Calculations on the phosphorus-carbon pair (P_{Si}–C_{i}) in 4H-silicon carbide (space group P63mc) (4H polytype, Si(h) site, q = 0, S = 1/2, symmetry ~Cs) with DD-PBE0 on HSE06 geometries yield a net spin magnetization summed over all C sites of 0.80 electrons, a net spin magnetization summed over all P sites of 0.04 electrons and a net spin magnetization summed over all Si sites of 0.17 electrons.